Simulation summary

Calculations on Ag3Au2Zn (space group P4/mmm) with r²SCAN yield an E_f of -0.04 eV atom⁻¹.